Simulation summary

Compound; Symmetry; System; Theory; Remark; Result
cubic dititanium carbide; -; -; RPBE; -; density of states within about 0.4 eV of the Fermi level 0.523 states/eV per atom
sarcopside-type Ni3P2O8; P21/c; at 9 GPa; PBEsol; doubtful; electron effective mass 2.70 m_e
tetragonal Zr2TiSiO8; #119; under biaxial strain of +2% in the (001) plane; PBE; -; calculated band gap 3.51 eV
monoclinic sodium azide; -; pressurized to 1.5 GPa; rev-vdW-DF2; -; volume 13.2 Å³/atom
cubic TmNiAs; #216; -; PET-OMat-S (machine-learned potential); without LO-TO splitting; highest zone-center phonon 190 cm-1
pyrochlore yttrium pyrogermanate; -; [111] axis strained uniaxially by +1.2%; r2SCAN; -; electron effective mass 0.33 m_e
monoclinic HfSnS2Se2; #8; under biaxial strain of +0.8% in the (001) plane; optB88-vdW; -; volume 25.9 Å³/atom
rhombohedral Fe2Pt; #155; -; PBEsol; -; "density 13.10 g/cm³; mean distance to the nearest neighbour 2.623 Å; lattice constant a 4.574 Å; mean distance from the Fe site to its 12 nearest neighbours 2.636 Å"